Computed values

Formula, Space group, System, Theory, Remark, Theoretical E_gap [eV], experiment
downeyite (SeO2), -, at 3 GPa, HSE06+D3(BJ), -, 5.11, -
tetragonal PbHg4S3Se2, #107, -, r²SCAN, -, 0.00, -
tetragonal WCoNi2Ge2, #99, same cell size and shape as WPdNi2Ge2, HISS, -, 0.00, -
tetragonal LiRuPb2O6, #87, -, LDA+U, -, 0.00, -
orthorhombic HfNb2Cr2N5, #44, -, HSE12, -, 0.00, -
C31H19N3, Cc, -1% biaxial strain in the (001) plane, rVV10, -, 2.23, -
trigonal MgHg3SSe3, #156, -, M06-SX, -, 0.78, -
cubic MnTiF6, #225, -, DD-r²SCANH, -, 5.79, -
TlHBr2, I4/mcm, +1.5% shear strain between [110] and [001], HSEsol, -, 3.31, -
trigonal Mg2LaAs2, #164, ε_biax = +1.5% in the (0001) plane, HSE06, -, 0.00, -
monoclinic Pb3Sn2BeTe6, #12, -, HSE06, -, 0.48, -
monoclinic SnMn2SeS2, #12, same cell size and shape as SnPt2SeS2, HSE06, -, 0.00, -
orthorhombic TaCu2, #69, -, r²SCAN, -, 0.00, -
hexagonal Mn4SiC2As, #187, -, HSE06, not the ground state, 0.00, -
monoclinic SnSi4O9, #5, at 1.5 GPa, HSE06, -, 4.50, -
Mg4La4CdHg3In4, P-43m, on the lattice of Mg4La4Zn3CdIn4, HSE06, -, 0.00, -
CrB-type NbB, Cmcm, +3% biaxial strain in the (010) plane, LDA, -, 0.00, "unstrained NbB (B_f, Cmcm): band gap 0 eV (a metal, no gap)"
rhombohedral BaLaNO, #160, ε_biax = -1.6% in the (0001) plane, r²SCAN, -, 1.12, -
tetragonal Sr3In2O5Te, #123, -, r²SCAN, -, 0.56, -
Sn2ZrO4, P42/mbc, -, HSE06, -, 2.71, -
Nb8Co, Fmmm, at 4 GPa, PBEsol, -, 0.00, -
SrCF, C2/m, -3% biaxial strain in the (001) plane, HSE06, -, 5.16, -
tetragonal Na2GeI4, #139, -, evGW0@r²SCAN, -, 1.45, -
tetragonal LaCoGe3, #107, -, LDA, -, 0.00, "band gap 0 eV (a metal, no gap)"